DFT results

According to r2SCAN, migration of the Br interstitial in CuAl2 (copper dialuminide) [I4/mcm] (at the highest saddle for diffusion along [001], Br next to 5 Al, host Al displaced off the lattice sites) has a nearest Br–Al separation of 2.36 angstrom, an off-center displacement of Br from the vacancy at the nearest ideal Al site of 1.42 angstrom and a Br hop length of 2.40 angstrom.